DFT results

Task: estimate the ωB97M-V/SMD//B3LYP-D4 result for the aqueous cleavage of the Si-O bond of Si(OH)3-OH by H2O2 (keeping its O-O bond) (3 further explicit waters, etchant at 1 mol/L, associative path) (remark: this method missed its lab check).
Answer: ΔG‡ component at 25 °C from the electronic energy in vacuum -64.7 kJ/mol, implicit solvation contribution to the free energy barrier at 25 °C 76.3 kJ/mol, ZPE part of the Gibbs barrier (25 °C) 10.7 kJ/mol, thermal enthalpy component of the free energy barrier at 25 °C -4.5 kJ/mol and -TΔS term in the Gibbs free energy barrier at 25 °C 59.6 kJ/mol

Task: estimate the ωB97M-V/SMD//B3LYP-D4 result for Si–O bond cleavage in SiF3-OSiH3 (a cluster model of SiO2) by NH2O⁻ in aqueous solution (3 further explicit waters, etchant at 1 mol/L, associative path) (remark: this method missed its lab check).
Answer: ΔG‡ component at 25 °C from the electronic energy in vacuum 92.1 kJ/mol, implicit solvation contribution to the free energy barrier at 25 °C -15.9 kJ/mol, ZPE part of the Gibbs barrier (25 °C) -15.2 kJ/mol, thermal enthalpy component of the free energy barrier at 25 °C 1.5 kJ/mol and -TΔS term in the Gibbs free energy barrier at 25 °C -4.3 kJ/mol

Q: What does ωB97M-V/SMD//B3LYP-D4 give for the aqueous cleavage of the Si-N bond of Si(NH2)3-N(SiH3)2 (a cluster model of silicon nitride) by F⁻ with NH4⁺ (3 further explicit waters, etchant at 1 mol/L, its parts already together, associative path) (remark: this method missed its lab check; probably overstates the barrier, as another protonated group would leave first; ωB97M-V's Si-N barriers are far below those from measured etch rates)?
A: The ΔG‡ component at 25 °C from the electronic energy in vacuum is 72.4 kJ/mol, the implicit solvation contribution to the free energy barrier at 25 °C is 6.5 kJ/mol, the ZPE part of the Gibbs barrier (25 °C) is -6.9 kJ/mol, the thermal enthalpy component of the free energy barrier at 25 °C is 0.3 kJ/mol and the -TΔS term in the Gibbs free energy barrier at 25 °C is -2.4 kJ/mol.

Task: estimate the ωB97M-V/SMD//B3LYP-D4 result for HF-assisted water attack on SiH(SiH3)2–Cl (molecular model of halogen-etched silicon) with Si–Cl bond rupture in aqueous solution (3 further explicit waters, etchant at 1 mol/L, associative path) (remark: this method missed its lab check; rough, as its top isn't a saddle).
Answer: ΔG‡ component at 25 °C from the electronic energy in vacuum 11.9 kJ/mol, implicit solvation contribution to the free energy barrier at 25 °C -31.2 kJ/mol, ZPE part of the Gibbs barrier (25 °C) 4.7 kJ/mol, thermal enthalpy component of the free energy barrier at 25 °C 3.3 kJ/mol and -TΔS term in the Gibbs free energy barrier at 25 °C 46.4 kJ/mol

Task: estimate the ωB97M-V/SMD//B3LYP-D4 result for the aqueous oxidation of the Si-H bond of Si(SiH3)2(OH)-H (a cluster model of silicon) by HO2⁻ (3 further explicit waters, etchant at 1 mol/L, multistep oxidation) (remark: this method missed its lab check).
Answer: ΔG‡ component at 25 °C from the electronic energy in vacuum 47.8 kJ/mol, implicit solvation contribution to the free energy barrier at 25 °C 13.1 kJ/mol, ZPE part of the Gibbs barrier (25 °C) -4.9 kJ/mol, thermal enthalpy component of the free energy barrier at 25 °C -2.7 kJ/mol and -TΔS term in the Gibbs free energy barrier at 25 °C 8.9 kJ/mol

Task: estimate the ωB97M-V/SMD//B3LYP-D4 result for HF/H3PO4-induced Si–O scission in Si(OSiH3)2(OH)-OSiH3 (a cluster mimicking SiO2) in aqueous medium (3 further explicit waters, etchant at 1 mol/L, its parts already together, associative path) (remark: this method missed its lab check).
Answer: ΔG‡ component at 25 °C from the electronic energy in vacuum -67.7 kJ/mol, implicit solvation contribution to the free energy barrier at 25 °C 50.1 kJ/mol, ZPE part of the Gibbs barrier (25 °C) 14.4 kJ/mol, thermal enthalpy component of the free energy barrier at 25 °C -4.5 kJ/mol and -TΔS term in the Gibbs free energy barrier at 25 °C 69.0 kJ/mol

Task: estimate the ωB97M-V/SMD//B3LYP-D4 result for the aqueous cleavage of the Si-O bond of Si(OH)2F-OSi(OH)3 (a cluster model of SiO2) by two HF (3 further explicit waters, etchant at 1 mol/L, its parts already together, associative path) (remark: this method missed its lab check).
Answer: ΔG‡ component at 25 °C from the electronic energy in vacuum -28.5 kJ/mol, implicit solvation contribution to the free energy barrier at 25 °C -4.3 kJ/mol, ZPE part of the Gibbs barrier (25 °C) 12.0 kJ/mol, thermal enthalpy component of the free energy barrier at 25 °C -5.7 kJ/mol and -TΔS term in the Gibbs free energy barrier at 25 °C 69.0 kJ/mol

Task: estimate the ωB97M-V/SMD//B3LYP-D4 result for the aqueous cleavage of the Si-O bond of Si(OSiH3)(CH3)2-OSiH3 (a cluster model of a low-k organosilicate) by water (3 further explicit waters, in pure water, associative path) (remark: this method missed its lab check).
Answer: ΔG‡ component at 25 °C from the electronic energy in vacuum 71.1 kJ/mol, implicit solvation contribution to the free energy barrier at 25 °C -5.2 kJ/mol, ZPE part of the Gibbs barrier (25 °C) 11.8 kJ/mol, thermal enthalpy component of the free energy barrier at 25 °C -4.5 kJ/mol and -TΔS term in the Gibbs free energy barrier at 25 °C 56.1 kJ/mol

Q: What does ωB97M-V/SMD//B3LYP-D4 give for Sn–O bond cleavage in Sn(CH3)(OH)2-OSn(OH)2CH3 (tin-oxo photoresist cluster model) by HBr in aqueous solution (3 further explicit waters, etchant at 1 mol/L, its parts already together, a path on which the metal first binds the new group) (remark: this method missed its lab check; rough, as its top isn't a saddle; the metal has fewer neighbors than in many solids, so may react far more easily than its film; the metal may hold too few waters; ωB97M-V's barriers on metals are below measured ones; forms with a further bridge, which can be much lower, were left out)?
A: The ΔG‡ component at 25 °C from the electronic energy in vacuum is 40.0 kJ/mol, the implicit solvation contribution to the free energy barrier at 25 °C is 11.0 kJ/mol, the ZPE part of the Gibbs barrier (25 °C) is -4.2 kJ/mol, the thermal enthalpy component of the free energy barrier at 25 °C is 0.0 kJ/mol and the -TΔS term in the Gibbs free energy barrier at 25 °C is -2.1 kJ/mol.

Task: estimate the ωB97M-V/SMD//B3LYP-D4 result for F⁻ attack on a GeH(SiH3)(OH)-SiH3 cluster representing SiGe with Ge–Si bond rupture in aqueous medium (3 further explicit waters, etchant at 1 mol/L, direct path with no adduct) (remark: this method missed its lab check; ωB97M-V's barriers for Ge and SiGe are far above those from measured etch rates).
Answer: ΔG‡ component at 25 °C from the electronic energy in vacuum 12.9 kJ/mol, implicit solvation contribution to the free energy barrier at 25 °C 74.9 kJ/mol, ZPE part of the Gibbs barrier (25 °C) -6.4 kJ/mol, thermal enthalpy component of the free energy barrier at 25 °C -1.4 kJ/mol and -TΔS term in the Gibbs free energy barrier at 25 °C 56.7 kJ/mol

Task: estimate the ωB97M-V/SMD//B3LYP-D4 result for the aqueous cleavage of the Si-O bond of Si(NHSiH3)(OSiH3)(OH)-OSiH3 (a cluster model of silicon oxynitride) by HF with H3O⁺ (3 further explicit waters, etchant at 1 mol/L, its parts already together, associative path) (remark: this method missed its lab check).
Answer: ΔG‡ component at 25 °C from the electronic energy in vacuum 41.8 kJ/mol, implicit solvation contribution to the free energy barrier at 25 °C 11.7 kJ/mol, ZPE part of the Gibbs barrier (25 °C) -10.7 kJ/mol, thermal enthalpy component of the free energy barrier at 25 °C 3.6 kJ/mol and -TΔS term in the Gibbs free energy barrier at 25 °C -7.0 kJ/mol

Q: What does ωB97M-V/SMD//B3LYP-D4 give for the Si(SiH3)F2-H + CH3COOOH reaction (Si-H oxidation in water, cluster model of Si) (3 further explicit waters, etchant at 1 mol/L, multistep oxidation) (remark: this method missed its lab check)?
A: The ΔG‡ component at 25 °C from the electronic energy in vacuum is 37.0 kJ/mol, the implicit solvation contribution to the free energy barrier at 25 °C is -13.9 kJ/mol, the ZPE part of the Gibbs barrier (25 °C) is 0.4 kJ/mol, the thermal enthalpy component of the free energy barrier at 25 °C is -0.4 kJ/mol and the -TΔS term in the Gibbs free energy barrier at 25 °C is 53.0 kJ/mol.

Task: estimate the ωB97M-V/SMD//B3LYP-D4 result for the aqueous-phase hydrolysis of the Si-O linkage by water in the Si(OH)3-OSi(OH)3 cluster representing SiO2 (2 further explicit waters, in pure water, associative path) (remark: this method missed its lab check).
Answer: ΔG‡ component at 25 °C from the electronic energy in vacuum -8.9 kJ/mol, implicit solvation contribution to the free energy barrier at 25 °C 32.4 kJ/mol, ZPE part of the Gibbs barrier (25 °C) 10.7 kJ/mol, thermal enthalpy component of the free energy barrier at 25 °C -9.2 kJ/mol and -TΔS term in the Gibbs free energy barrier at 25 °C 63.5 kJ/mol

Task: estimate the ωB97M-V/SMD//B3LYP-D4 result for the aqueous cleavage of the Si-H bond of SiH(SiH3)2-H (a cluster model of silicon) by OH⁻ with N(CH3)4⁺ (3 further explicit waters, etchant at 1 mol/L, its parts already together, associative path) (remark: this method missed its lab check; rough, as its top isn't a saddle).
Answer: ΔG‡ component at 25 °C from the electronic energy in vacuum -15.8 kJ/mol, implicit solvation contribution to the free energy barrier at 25 °C 36.0 kJ/mol, ZPE part of the Gibbs barrier (25 °C) -3.3 kJ/mol, thermal enthalpy component of the free energy barrier at 25 °C 2.4 kJ/mol and -TΔS term in the Gibbs free energy barrier at 25 °C 43.9 kJ/mol

Task: estimate the ωB97M-V/SMD//B3LYP-D4 result for B–N bond cleavage in B(OH)2-NHSiH3 (a cluster model of SiBN) by OH⁻ in aqueous solution (3 further explicit waters, etchant at 1 mol/L, associative path) (remark: this method missed its lab check).
Answer: ΔG‡ component at 25 °C from the electronic energy in vacuum -59.5 kJ/mol, implicit solvation contribution to the free energy barrier at 25 °C 55.9 kJ/mol, ZPE part of the Gibbs barrier (25 °C) 6.1 kJ/mol, thermal enthalpy component of the free energy barrier at 25 °C -2.8 kJ/mol and -TΔS term in the Gibbs free energy barrier at 25 °C 58.3 kJ/mol

Q: What does ωB97M-V/SMD//B3LYP-D4 give for the aqueous cleavage of the Si-O bond of SiF3-OSiF3 (a cluster model of SiO2) by HF2⁻ (3 further explicit waters, etchant at 1 mol/L, associative path) (remark: this method missed its lab check; rough, as its top isn't a saddle; a lower path may exist)?
A: The ΔG‡ component at 25 °C from the electronic energy in vacuum is -22.1 kJ/mol, the implicit solvation contribution to the free energy barrier at 25 °C is 18.9 kJ/mol, the ZPE part of the Gibbs barrier (25 °C) is 6.1 kJ/mol, the thermal enthalpy component of the free energy barrier at 25 °C is 1.6 kJ/mol and the -TΔS term in the Gibbs free energy barrier at 25 °C is 51.5 kJ/mol.